compound; case; method; remark; result
α-cristobalite SiO₂(101) slab with single (Q3) silanols at a coverage of 4.9 nm⁻²; "C atom (in C2H8NSi; bonded to 3 H and C) of the adsorbed product of the step O-SiH2(NEt2)* → O-SiH2(NHEt)* + CH2=CH2 (earlier: SiH2(NEt2)2 binds at O-H and loses NEt2 as HNEt2), coverage 0.61 per nm²"; r²SCAN+rVV10; the product may have lower forms; "bond length C-H 1.09 Å; bond length C-C 1.52 Å; height above the adsorbate-free surface's top heavy atom 1.9 Å"
a-Si₃N₄ with 4.3 NH₂/nm² and 4.3 NH/nm²; C atom (bonded to H, O and C, and to N of the surface) of intact adsorbed butanal, coverage 0.86 per nm²; r²SCAN+rVV10; "one small patch, and a learned potential made the glass; the surface is metastable, as it has a lower form; at best metastable, as a reacted form is lower"; "bond length C-H 1.10 Å; bond length C-O 1.39 Å; bond length C-C 1.52 Å; bond length C-N (to the surface) 1.53 Å; height above the adsorbate-free surface's top heavy atom 0.0 Å"